Calculated properties

formula	space group	case	theory	result
VCuO3	Im-3, No. 204	(001) in-plane biaxial strain of -2%	GGA-PBEsol	N(E) within ~0.4 eV of EF 0.490 states/eV per atom; energy relative to the unstrained structure 12.23 meV atom⁻¹; average of the two in-plane principal stresses (tension taken as positive) -10.17 GPa
AuCl3	P2_1/c, No. 14	(001) in-plane biaxial strain of -1%	HSE06+D3	calculated smallest direct gap 2.695 eV